Computed values

Within HSE06, the Fe_i defect in yttrium aluminum garnet (Al5Y3O12) (remark: a lower state may be missing; less sure for a partly filled d or f shell; a charge may not be stable; the carriers may be the host's own; the host's gap may be too narrow; this method missed its lab check) is found to have a transition level (+3/+4) above E_v of 0.01 eV and a transition level (+3/+4) below E_c of 6.27 eV.
Within G0W0 from r2SCAN + r2SCAN relaxation energies, Na on Ge's site in zinc-blende GeSi (space group F-43m) (remark: not converged with the cell's size; not checked against measurements) is found to have a donor level (0/+1) above E_v of 0.29 eV.
The Pd_i defect in zircon-type ZrSiO4 was studied in DD-RSH-CAM (remark: a lower state may be missing; less sure for a partly filled d or f shell; the carriers may be the host's own; a charge may not be stable; this method missed its lab check), where its triple acceptor level (−3/−2) above E_v equals 7.44 eV and its triple acceptor level (−3/−2) below E_c equals 0.56 eV.
Pt adatom on a freestanding GaSe monolayer was studied in HSE06 (remark: the same atoms are lower as another defect; such values missed their lab check), where its acceptor level (−1/0) above E_v equals 2.52 eV, its acceptor level (−1/0) below E_c equals 0.33 eV, its ε(0/-1) − E_vac equals -3.79 eV, its double acceptor level (−2/−1) above E_v equals 2.92 eV, its double acceptor level (−2/−1) below E_c equals -0.08 eV and its ε(-1/-2) − E_vac equals -3.39 eV.
Within DD-r2SCAN, a nearest-neighbor v_Si–S_C pair in 4H-SiC (space group P63mc) (on the hexagonal site of Si and the quasi-cubic site of C, net spin 1 μB at charge +1 and 2 μB at charge 0) (remark: the spin is unsure; may be a broken-symmetry spin state) is found to have a donor level (0/+1) above E_v of 1.54 eV and a donor level (0/+1) below E_c of 1.97 eV.
A nearest-neighbor Cu_i–S_O pair in m-HfO2 (in its lowest form at each charge) was studied in HSE06 (remark: not checked against measurements), where its double donor level (+1/+2) above E_v equals 2.15 eV, its pressure derivative of the (+2/+1) level position above the valence-band maximum equals -23 meV/GPa and its pressure derivative of the (+2/+1) level depth below the conduction-band minimum equals 23 meV/GPa.
A nearest-neighbor Mg_Al–Ca_Al pair in AlN (in its lowest form at each charge) was studied in HSE06 (remark: the spin is unsure; its two charges lie on unlike sites or axes; not checked against measurements), where its donor level (0/+1) above E_v equals 0.36 eV, its pressure derivative of the (+1/0) level position above the valence-band maximum equals -1 meV/GPa and its pressure derivative of the (+1/0) level depth below the conduction-band minimum equals 44 meV/GPa.
Within HSE06, the Na_Al defect in alpha-Al2O3 (net spin 2 μB at charge 0 and 1 μB at charge -1) is found to have an acceptor level (−1/0) above E_v of 1.17 eV and an acceptor level (−1/0) below E_c of 6.94 eV.
The P_S defect in zinc-blende ZnS (space group F-43m) was studied in r2SCAN with HSE06 band edges + a polaron self-interaction correction (remark: may be too deep; the host's gap may be too narrow; this method missed its lab check), where its acceptor level (−1/0) above E_v equals 1.13 eV and its acceptor level (−1/0) below E_c equals 2.24 eV. Measurements on ZnS (phase not stated) find a defect level above the valence band of 550 meV (for P, acceptor).
Within HSE06, Ti on Al's site in rhombohedral LaAlO3 (space group R-3c) (remark: less sure for a partly filled d or f shell; r2SCAN misplaces the host's 4f levels; a charge may not be stable; the host's gap may be too narrow; this method missed its lab check) is found to have an acceptor level (−1/0) above E_v of 5.42 eV and an acceptor level (−1/0) below E_c of 0.06 eV.
Within DD-r2SCAN, Ni on B's site in BN (space group F-43m) (net spin 2 μB at charge +1 and 3 μB at charge 0) is found to have a donor level (0/+1) above E_v of 0.37 eV and a donor level (0/+1) below E_c of 6.31 eV.
Within DD-RSH-CAM, the B_i defect in orthorhombic GeAsSe (space group Pnna) (remark: a lower state may be missing; a charge may not be stable; this method missed its lab check) is found to have an acceptor level (−1/0) above E_v of 1.50 eV and an acceptor level (−1/0) below E_c of 0.96 eV.